Computed values

When one B atom on suspended single-layer hexagonal BN containing a one-ring (six-atom) vacancy with 6 edge atoms each passivated by a single H (atom at the site where it lands) is calculated with r²SCAN+rVV10, the calculated gap between the filled and empty levels at Γ (in a periodic sheet of 72 atoms) is 2.13 eV. We ran PBEsol ΔSCF on r²SCAN+rVV10 geometries on a C atom (in C12H35HfN4; bonded to 3 H and N; one of 4 alike) of reacted Hf(NEtMe)4 (turned into C12H35HfN4 (with H3 from the slab, on O)) on O/TiN(111) (1 ML in bulk-continuation N sites, 1/3 of the O present as OH) (0.62 nm⁻² coverage) (remark: its lab check passed, but had no case like this; an idealized termination; other products may be lower; the hole is probably overscreened in this small cell) and found that its core-level C 1s binding energy (from the Fermi level, calibrated to one measured line) is 286.87 eV. We ran rev-vdW-DF2 on r²SCAN+rVV10 geometries on the reaction Ti-O + HF → Ti-F + H-O of one molecule with one Ti-O bond in amorphous phase of SrTiO₃ (average of 3 typical bonds) (remark: the same calculation in r2SCAN+rVV10 missed its lab check on reaction energies; a learned potential made the glass; the search is unsure in glasses with a metal; many such bonds gave no path; at some sites the attacked bond doesn't fully break) and found that its reaction energy (from the free gas and the empty glass, negative if favourable) is -0.77 eV. We ran r²SCAN on the 108 O atoms in a-In-Ga-O (cation ratio In:Ga = 1:5) (defect-free, melt-quenched sample 7) (remark: not checked against measurements; a learned potential made the glass) and found that its standard deviation over atoms of the initial-state O 1s shift is 0.39 eV, its lowest initial-state O 1s binding-energy shift (relative to their mean) is -0.91 eV and its highest initial-state O 1s binding-energy shift (relative to their mean) is 1.10 eV. We ran r²SCAN on near-interfacial nitrogen vacancy in the Si₃N₄/Si(111) system (at a depth of 3.6 Å in amorphous Si₃N₄ from interface 2, 3-fold coordinated by Si) (remark: one site in one model; one charge is only metastable; includes a wider rearrangement of the stack; the carrier is trapped on other atoms nearby; its rebonding leaves an atom further out short of a bond; not converged with the cell's size; the same calculation in HSE06 missed its lab check) and found that its transition level above valence band of Si (+1/0) is 1.05 eV. When an O atom (of a hydroxyl; neighbours Ga at 1.95 Å (which has 5 O), In at 2.16 Å (5 O); H at 0.975 Å; 0.98 Å from the defect) at interstitial H (charge +1; as a hydroxyl; nearest metals Ga at 2.4 Å, Ga at 2.4 Å, In at 2.8 Å, In at 2.9 Å and Ga at 3.0 Å) in a-In-Ga-O (cation ratio In:Ga = 1:1) is calculated with HSE06 ΔSCF on r²SCAN geometries (remark: a learned potential made the glass; includes a lasting rearrangement of the glass; without the cell's charged background, about 0.2 eV higher per unit of positive charge), the core-level O 1s binding-energy shift (relative to its element's mean in the defect-free film) is 1.19 eV. When an O-vacancy defect with NH added, near the a-La₂O₃/a-SiO₂ heterointerface (0.5 Å into the a-La₂O₃ from interface 1) is calculated with HSE (remark: one site in one model; a nearby site is lower; a lower state of another sort isn't counted; a lower structure may be missing; the passivant doesn't stay bonded at the defect; its depth differs with its charge; not checked against measurements), the binding energy (positive if bound) relative to a free NH radical (charge +2 before and after) is 5.83 eV. When the band of the scissor of GeH2 bonded to two Ge (mixed with the scissor of GeH2 bonded to Ge; one mode per cell) at the reacting site after the step Ge2H6(g) → Ge2H5* + H* (at the two atoms of one dimer (bare Ge and bare Ge)) on clean (2 × 1) Si(001) surface (2.4 nm² per periodic cell) is calculated with r²SCAN+rVV10 (remark: not checked against measurements; the product may have lower forms), the infrared intensity (per cell, field normal to the surface) is 42 km/mol. When a single Ir-for-Si substitution 5.0 Å under the mixed Ni–Si termination of NiSi(010) (indices refer to a cell with b < a < c) is calculated with BEEF-vdW on rescaled rev-vdW-DF2 geometries (remark: the same calculation in rev-vdW-DF2 missed its lab check on pure metals), the substitution energy (Ir taken from solid Ir, Si returned to solid Si) is 2.17 eV. When an O atom (neighbours In at 2.06 Å (which has 5 O), Zn at 2.10 Å (4 O), Zn at 2.15 Å (5 O), In at 2.29 Å (5 O); 2.8 Å from the defect) at an O vacancy (charge +2; the missing O was bonded to 2 In and 1 Zn; nearest metals Zn at 2.3 Å, In at 2.5 Å, In at 2.9 Å, Zn at 3.2 Å and In at 3.2 Å) in a-In-Zn-O (cation ratio In:Zn = 5:1) (broadened by 1 eV, energy scale aligned to the experimental peak of ZnO) is calculated with r²SCAN with half a core hole (remark: such values missed their lab check; a learned potential made the glass), the onset of the O K-edge absorption (where the cross-section reaches 0.25 Mb) is 530.98 eV, the centroid of the O K-edge absorption (over 528 to 548 eV) is 538.30 eV, the peak energy of the O K-edge absorption (1st of 4 peaks) is 533.2 eV, the peak energy of the O K-edge absorption (2nd of 4 peaks) is 535.9 eV, the peak energy of the O K-edge absorption (3rd of 4 peaks) is 540.4 eV and the peak energy of the O K-edge absorption (4th of 4 peaks) is 545.4 eV. We ran r²SCAN+rVV10 on the reaction Zr-O + HCl → Zr-Cl + H-O of one molecule with one Zr-O bond in amorphous phase of Zr₂Al₂O₇ (typical Zr–O bond of 2.18 Å, with 7 O around the attacked Zr and 1 Al plus 3 Zr on the leaving O, at angles of 99°, 99° and 131° to the bond, after reaction) (remark: a learned potential made the glass; other bonds change too; the molecule falls apart with no barrier; the attacked bond doesn't fully break) and found that its Bader charge of the attacked Zr is 2.63 e, its Bader charge of the leaving O is -1.40 e, its Bader charge of the molecule's Cl is -0.70 e and its Bader charge of the transferred H is 0.62 e. When diffusion of the interstitial F along the Σ9 (221)[1-10] symmetric tilt grain boundary in CsCl-type NiAl is calculated with r²SCAN (remark: not checked against measurements), the migration barrier (along [1-10]) is 0.67 eV, the migration barrier (along [11-4]) is 2.30 eV, the migration barrier in the easiest direction minus the bulk's is 0.33 eV and the migration barrier in the easiest direction minus the bulk's, plus the segregation energy is -1.93 eV. We ran RPBE//r²SCAN+rVV10 on the ligand transfer F* + AlCl(CH3)2 → Cl* + AlF(CH3)2, which hands Cl to a top Zr atom (originally bonded to 5 F and 3 O; already with 2 Cl in place of as many F) on fluorinated m-ZrO₂(1̄11) with 18.0 F/nm² (1.33 nm² slab cell) (remark: not checked against measurements; the starting surface has a lower form; the surface is metastable, as it has a lower form) and found that its adsorption energy before reaction (negative if bound) is 0.00 eV and its reaction energy (from the separated reactants to the adsorbed products, before desorption) is 0.38 eV. When a Ga atom (with a share of the trapped electrons; neighbours O at 1.90, 1.92 and 1.93 Å; nearest metal Ga at 2.42 Å; 1.56 Å from the defect) at an O vacancy with one H 2.1 Å away (charge -1; as H on metal; the missing O was bonded to 3 Ga; the metals nearest to the vacant site are Ga at 1.4 Å, Ga at 1.6 Å, Ga at 2.2 Å, Ga at 3.2 Å and Ga at 3.6 Å) in Ga₂O₃ (amorphous) is calculated with r²SCAN (remark: a learned potential made the glass; metals trap two of the electrons), the gain of s electrons in the atom's sphere (relative to the same atom without the defect) is 0.11. When a Cl atom (bonded to Hf, and to Zn of the surface; one of 2 alike) of intact adsorbed HfCl4 on bare zinc-blende ZnS(110) (0.82 nm⁻² coverage) is calculated with HSE06 ΔSCF on r²SCAN+rVV10 geometries (remark: its lab check passed, but had no case like this), the core-level Cl 2p3/2 binding energy (from the vacuum level of the adsorbate-free surface, calibrated to one measured line) is 204.35 eV. When Si_Ti–V_Ti defect complex in Ti₅Si₃ (pentatitanium trisilicide) (P6₃/mcm, no. 193) is calculated with r²SCAN (remark: this method missed its lab check on diffusion in compounds; a lower path may exist; uses lower magnetic states in which it wasn't relaxed; the path runs obliquely to this direction), the migration barrier (along c) is 1.84 eV and the activation energy of diffusion, formation plus migration (along c, stoichiometric crystal at 300 °C) is 7.96 eV.